Calculated properties

At the rev-vdW-DF2 level, the reaction Si$_{2}$Cl$_{6}$* → SiCl$_{2}$SiCl$_{3}$* + Cl* on Co/Si-terminated CoSi(100) precovered with 1.9 (EtCp) per nm² (in-plane cell area 1.56 nm²) shows a Si-Cl distance in the transition state (breaking bond) of 2.87 Å, a magnitude of the transition state's imaginary frequency (rigid slab) of 54 cm-1, a net Bader charge on the adsorbate in the transition state of -0.82 e and a zero-point correction to the forward barrier of -0.01 eV.